| Crystal | System | Functional | Remark | Result |
|---|---|---|---|---|
| bare TiN(100) | reaction Y(MeCp)3 → C18H20Y* + H* (by C-H scission, with the H going to the surface's N; Y(MeCp)3 = tris(methylcyclopentadienyl)yttrium), 1.16 nm² cell, gas at 10 Pa | transition-state theory on r2SCAN+rVV10 | this method missed its lab check on sticking probabilities; the product can fall back, so it assumes a further step that takes 1 s; with estimated vibrations | log10 of the net rate per site in s⁻¹, ignoring competing reactions (150 °C) -11.7; log10 of the net rate per site in s⁻¹, ignoring competing reactions (250 °C) -12.4; log10 of the net rate per site in s⁻¹, ignoring competing reactions (350 °C) -12.8; log10 of the net rate per site in s⁻¹, ignoring competing reactions (450 °C) -13.1 |
| clean tungsten (110) surface | reaction [C6H5O3P]H* + MoCl5 → [C6H5O3P]MoCl4* + HCl at a full inhibitor layer of phenylphosphonic acid (bound by PhPO3H2 → PC6H6O3* + ½ H2; 2.0 per nm²), surface cell area 1.48 nm², p = 10 Pa | transition-state theory on r2SCAN+rVV10 | not checked against measurements; the adsorbed precursor is ionized, so this holds only at about one per cell; with estimated vibrations | log10 of the net rate per site in s⁻¹, ignoring competing reactions (250 °C) 4.1; log10 of the net rate per site in s⁻¹, ignoring competing reactions (400 °C) 4.1; log10 of the net rate per site in s⁻¹, ignoring competing reactions (550 °C) 4.0 |
| clean ruthenium (0001) surface | reaction [C8H20NSi]* + HfCp(NMe2)3 → NMe2* + [C8H20NSi]Hf(C5H5)(NMe2)2* (HfCp(NMe2)3 = (cyclopentadienyl)tris(dimethylamido)hafnium) at a full inhibitor layer of butyl(dimethylamino)dimethylsilane (bound by SiMe2(nBu)(NMe2) → SiC8H20N* + ½ H2; 1.9 per nm²), surface cell area 1.57 nm², p = 10 Pa | transition-state theory on optB88-vdW//r2SCAN+rVV10 | not checked against measurements; from a constrained structure, not a true saddle; the final products' energy is unknown; with estimated vibrations | log10 of the net rate per site in s⁻¹, ignoring competing reactions (150 °C) -28.0; log10 of the net rate per site in s⁻¹, ignoring competing reactions (250 °C) -24.0; log10 of the net rate per site in s⁻¹, ignoring competing reactions (350 °C) -21.2 |
| amorphous SiO2 with 4.1×10¹⁴ OH/cm² | reaction O-H* + TiBr4 → O-TiBr3* + HBr at a full inhibitor layer of (dimethylamino)trimethylsilane (bound by SiMe3(NMe2) + H* → SiC3H9* + C2H7N; 2.8 per nm²), less one molecule per cell,, surface cell area 1.45 nm², p = 10 Pa | transition-state theory on optB88-vdW//r2SCAN+rVV10 | not checked against measurements; one patch of a glass that a learned potential made; the slab has a lower form; with estimated vibrations | log10 of the net rate per site in s⁻¹, ignoring competing reactions (250 °C) -1.1; log10 of the net rate per site in s⁻¹, ignoring competing reactions (400 °C) -0.9; log10 of the net rate per site in s⁻¹, ignoring competing reactions (550 °C) -0.8 |
| clean copper (111) surface | reaction Si(NCO)4 → Si(NCO)3* + NCO* at a full inhibitor layer of aniline (bound by aniline → C6H6N* + ½ H2; 5.4 per nm²), less one molecule per cell,, surface cell area 1.48 nm², p = 10 Pa | transition-state theory on optB88-vdW//r2SCAN+rVV10 | not checked against measurements; a higher saddle may lie on the way; a surface atom is drawn up, over an unknown barrier; an unconfirmed saddle; the product can fall back, so it assumes a further step that takes 1 s; with estimated vibrations | log10 of the net rate per site in s⁻¹, ignoring competing reactions (150 °C) -30.8; log10 of the net rate per site in s⁻¹, ignoring competing reactions (250 °C) -27.7; log10 of the net rate per site in s⁻¹, ignoring competing reactions (350 °C) -25.5 |
| amorphous HfO2 with 6.7×10¹⁴ OH/cm² | reaction O-H* + HfCpCl3 → O-HfCl3* + CpH (HfCpCl3 = trichloro(cyclopentadienyl)hafnium) at a full inhibitor layer of aniline (bound by aniline + OH* → C6H6N* + H2O; 4.2 per nm²), less one molecule per cell,, surface cell area 1.19 nm², p = 10 Pa | transition-state theory on r2SCAN+rVV10 | not checked against measurements; one patch of a glass that a learned potential made; with estimated vibrations | log10 of the net rate per site in s⁻¹, ignoring competing reactions (150 °C) -9.3; log10 of the net rate per site in s⁻¹, ignoring competing reactions (250 °C) -7.9; log10 of the net rate per site in s⁻¹, ignoring competing reactions (350 °C) -7.0 |
| Si(100)-(2×1), with one Cl on each dimer atom | reaction Cl* + HfCp(NMe2)3 → NMe2* + Hf(C5H5)Cl(NMe2)2 (HfCp(NMe2)3 = (cyclopentadienyl)tris(dimethylamido)hafnium), 1.18 nm² cell, gas at 10 Pa | transition-state theory on optB88-vdW//r2SCAN+rVV10 | r2SCAN+rVV10 missed its lab check on sticking probabilities; a lower path may exist; an electron probably moves on adsorption | log10 of the net rate per site in s⁻¹, ignoring competing reactions (150 °C) -10.1; log10 of the net rate per site in s⁻¹, ignoring competing reactions (250 °C) -8.9; log10 of the net rate per site in s⁻¹, ignoring competing reactions (350 °C) -8.2; log10 of the net rate per site in s⁻¹, ignoring competing reactions (450 °C) -7.7 |
| β-Si3N4(0001) with 6.0 OH and 6.0 NH per nm², carrying the product of O-H* + Mo(NMe2)4 → O-Mo(NMe2)3* + HNMe2 | reaction Mo(NMe2)3* + H2 → MoH(NMe2)2* + HNMe2, surface cell area 1.50 nm², p = 10 Pa | transition-state theory on optB88-vdW//r2SCAN+rVV10 | not checked against measurements; a bond of the adsorbed molecule is much longer than in the gas; the precursor's own reaction is doubtful; the slab has a lower form | log10 of the net rate per site in s⁻¹, ignoring competing reactions (150 °C) -11.8; log10 of the net rate per site in s⁻¹, ignoring competing reactions (250 °C) -9.1; log10 of the net rate per site in s⁻¹, ignoring competing reactions (350 °C) -7.2; log10 of the net rate per site in s⁻¹, ignoring competing reactions (450 °C) -5.9 |
| Al2O3 (amorphous, 7.2 surface F per nm²) | reaction Ru(dmbd)(CO)3 → Ru(dmbd)(CO)2* + CO (Ru(dmbd)(CO)3 = tricarbonyl(2,3-dimethylbutadiene)ruthenium), surface cell area 1.11 nm², p = 10 Pa | transition-state theory on ωB97M-V//r2SCAN+rVV10 | r2SCAN+rVV10 missed its lab check on sticking probabilities; one patch of a glass that a learned potential made; the slab has a lower form | log10 of the net rate per site in s⁻¹, ignoring competing reactions (150 °C) -4.1; log10 of the net rate per site in s⁻¹, ignoring competing reactions (250 °C) -3.5; log10 of the net rate per site in s⁻¹, ignoring competing reactions (350 °C) -3.1; log10 of the net rate per site in s⁻¹, ignoring competing reactions (450 °C) -2.7 |
| bare C54-TiSi2(001) | reaction C5H13O2Si* + H2O → C5H14O3Si + H* at a full inhibitor layer of trimethoxy(propyl)silane (bound by Si(nPr)(OMe)3 → SiC5H13O2* + CH3O*; 1.3 per nm²), 1.57 nm² cell, gas at 10 Pa | transition-state theory on rev-vdW-DF2//r2SCAN+rVV10 | r2SCAN+rVV10 missed its lab check on layers' densities and losses; a higher saddle may lie on the way; other bonds change too; the slab has a lower form; with estimated vibrations | log10 of the net rate per site in s⁻¹, ignoring competing reactions (150 °C) 0.1; log10 of the net rate per site in s⁻¹, ignoring competing reactions (250 °C) 1.2; log10 of the net rate per site in s⁻¹, ignoring competing reactions (350 °C) 1.4; log10 of the net rate per site in s⁻¹, ignoring competing reactions (450 °C) 1.5 |
| clean molybdenum (110) surface | reaction [C4H9S]* + AlCl3 → Cl* + [C4H9S]AlCl2 at a full inhibitor layer of butanethiol (bound by BuSH → C4H9S* + ½ H2; 5.9 per nm²), surface cell area 1.54 nm², p = 10 Pa | transition-state theory on rev-vdW-DF2//r2SCAN+rVV10 | not checked against measurements; from a constrained structure, not a true saddle; the products lie above the transition state; the top may be a constrained point on the way into the layer; with estimated vibrations | log10 of the net rate per site in s⁻¹, ignoring competing reactions (150 °C) -23.4; log10 of the net rate per site in s⁻¹, ignoring competing reactions (250 °C) -18.8; log10 of the net rate per site in s⁻¹, ignoring competing reactions (350 °C) -15.7 |
| bare cubic TaN(100), distorted | reaction Ta(NMe2)5 → Ta(NMe2)4* + NMe2* (Ta(NMe2)5 = pentakis(dimethylamido)tantalum) at a full inhibitor layer of aniline (bound by aniline → C6H6N* + ½ H2; 3.9 per nm²), 1.54 nm² cell, gas at 10 Pa | transition-state theory on r2SCAN+rVV10 | not checked against measurements; a structure isn't fully relaxed; from a constrained structure, not a true saddle; its electronic state is in doubt; the final products' energy is unknown; the ideal slab's distortion is peculiar to this cell; with estimated vibrations | log10 of the net rate per site in s⁻¹, ignoring competing reactions (150 °C) -76.2; log10 of the net rate per site in s⁻¹, ignoring competing reactions (250 °C) -62.7; log10 of the net rate per site in s⁻¹, ignoring competing reactions (350 °C) -53.5 |
| wurtzite-phase ZnO(0001) hydroxylated to a coverage of 5.6 bridge-bonded OH per nm² | reaction C4H9S* → C4H8 + SH* at a full inhibitor layer of butanethiol (bound by BuSH + OH* → C4H9S* + H2O; 5.5 per nm²), 1.44 nm² supercell | transition-state theory on optB88-vdW//r2SCAN+rVV10 | r2SCAN+rVV10 missed its lab check on layers' densities and losses; the polar slab has an unscreened field | log10 of the net rate per site in s⁻¹, ignoring competing reactions (150 °C) -16.9; log10 of the net rate per site in s⁻¹, ignoring competing reactions (250 °C) -11.0; log10 of the net rate per site in s⁻¹, ignoring competing reactions (350 °C) -6.9; log10 of the net rate per site in s⁻¹, ignoring competing reactions (450 °C) -4.0 |
| (0001)-oriented hexagonal La2O3 with a hydroxyl-terminated surface carrying 10.0 OH sites per nm² | reaction O-H* + Ru(EtCp)2 → O-Ru(EtCp)* + EtCpH (Ru(EtCp)2 = bis(ethylcyclopentadienyl)ruthenium) at a full inhibitor layer of butanethiol (bound by BuSH + OH* → C4H9S* + H2O; 5.8 per nm²), surface cell area 1.20 nm², p = 10 Pa | transition-state theory on HSE06-D3(BJ)//r2SCAN+rVV10 | not checked against measurements; crowded by its periodic images; from a constrained structure, not a true saddle; the final products' energy is unknown; the slab has a lower form; the surface has many forms, and lower ones may exist; with estimated vibrations | log10 of the net rate per site in s⁻¹, ignoring competing reactions (150 °C) -145.7; log10 of the net rate per site in s⁻¹, ignoring competing reactions (250 °C) -118.2; log10 of the net rate per site in s⁻¹, ignoring competing reactions (350 °C) -99.5 |